First-principles data

crystal & space group & system & theory & remark & ionisation energy [eV] & measured \\
\hline
(1 1 0)-oriented K$_6$Co$_2$O$_5$ surface & P4$_2$/mnm & K-terminated, with K$_6$Co$_2$O$_6$ beneath, from the bulk band edges & r2SCAN+U & - & 2.2 & - \\
(7 1 $\bar{1}$)-oriented Ga$_4$SnO$_8$ surface & C2/m & Ga$_4$SnO$_8$-terminated, with Ga$_4$SnO$_8$ beneath, from the bulk band edges & hybrid DFT (HSE06) & - & 8.9 & - \\
Ca2CuF8 & C2/m & (110) surface, ending in F over F and Ca, from the bulk band edges & hybrid DFT (HSE06) & The electron affinity lies outside the usual range, so it may be wrong & 9.6 & - \\
(0 0 1)-oriented Zn$_2$SnO$_4$ surface & P4$_1$22 & terminated by half a layer of Zn, with ZnSnO$_4$ beneath, from the bulk band edges & DFT (r2SCAN) & - & 6.5 & Zn2SnO4 (Fd-3m): ionisation energy = 7.94 eV \\
(1 1 $\bar{1}$)-oriented BaCaCuO$_3$ surface & C2/m & Ba-terminated, with O beneath, from the bulk band edges & hybrid DFT (HSE06) & - & 3.8 & - \\
TbMoO4F & P21/c & (010) surface, ending in O over O, from the bulk band edges & DFT (r2SCAN) & 4f levels left out & 9.2 & - \\
Mg2CdZn2Te5 & I-4m2 & (001) surface, ending in half a plane of Zn over Te and Mg, from the bulk band edges & hybrid DFT (HSE06) & - & 5.8 & - \\
(1 0 1)-oriented Ba$_3$Sc$_2$O$_6$ surface & I4/mmm & ScO-terminated, with O beneath, from the bulk band edges & DFT (r2SCAN) & - & 4.2 & - \\
Y2TiVO6 & P21/c & (010) surface, ending in O over O and Y, from the bulk band edges & r2SCAN+U & - & 3.7 & - \\
(0 0 1)-oriented defect chalcopyrite CoGa$_2$S$_4$ surface & - & terminated by half a layer of Ga, with 2 S beneath, from the bulk band edges & hybrid DFT (HSE06) & - & 6.9 & - \\
(1 0 2)-oriented tetragonal PdF$_2$ surface & - & F-terminated, with Pd beneath, from the bulk band edges & hybrid DFT (HSE06) & - & 8.0 & - \\
(1 0 0)-oriented As$_2$TeSe$_2$ surface & C2/m & Te-terminated, with As beneath, from the bulk band edges & r2SCAN+rVV10 & - & 5.0 & - \\